Relaxed structures from a DFT study of the gas-phase protolysis Nb(NH2)2F3 + NH3 → Nb(NH2)3F2 + HF

They can include metastable forms and fragments. Learned potentials proposed many of the starting structures.

A free molecule (3 F, 4 H, 2 N and 1 Nb atoms, singlet), relaxed in ωB97X-D3(BJ):
10
pbc="F F F"
Nb 0.074 -0.391 0.409
F 0.976 -1.392 -0.898
F -0.863 0.795 1.522
F 0.317 -1.673 1.749
N -1.511 -0.45 -0.741
H -2.35 0.083 -0.561
H -1.526 -0.902 -1.644
N 1.402 1.025 0.141
H 1.327 1.944 0.553
H 2.155 0.961 -0.53

A free molecule (2 F, 6 H, 3 N and 1 Nb atoms, singlet), relaxed in ωB97X-D3(BJ):
12
pbc="F F F"
Nb 0.003 -0.003 0.004
F 1.226 1.313 0.609
F -0.873 -1.677 -0.145
N -0.996 1.033 -1.315
H -0.745 1.11 -2.291
H -1.833 1.563 -1.111
N 1.585 -0.925 -0.741
H 1.583 -1.911 -0.967
H 2.525 -0.57 -0.627
N -0.765 0.074 1.825
H -0.385 0.669 2.549
H -1.325 -0.674 2.211

The reactants' complex (3 F, 7 H, 3 N and 1 Nb atoms, singlet), relaxed in ωB97X-D3(BJ):
14
pbc="F F F"
Nb 0.251 0.188 0.288
F 2.073 -0.409 0.482
F 0.633 1.178 -1.291
F -0.445 -1.291 1.259
N -1.645 0.61 -0.105
H -1.952 1.262 -0.815
H -2.437 0.153 0.33
N 0.573 1.503 1.697
H 1.47 1.585 2.157
H -0.097 2.166 2.057
N 0.364 -1.543 -1.34
H 1.304 -1.927 -1.295
H 0.206 -1.188 -2.277
H -0.297 -2.287 -1.147
